Calculated properties

DD-PBE0 run on O interstitial in amorphous InGaZnO4, at a site where it rests at charge 0 as a peroxide ion, with O bonded to In at 2.16 Å, In at 2.40 Å, and O bonded to Ga at 1.86 Å, In at 2.24 Å (remark: a learned potential made the glass; not checked against measurements, and a related check on crystals missed; a single hole may be bound too weakly; one site in one model) finished: trap depth E_c − E_t (-1/0) = 1.31 eV, trap depth E_c − E_t (-2/-1) = 2.06 eV, trap level E_t − E_v (-1/0) = 2.02 eV, trap level E_t − E_v (-2/-1) = 1.27 eV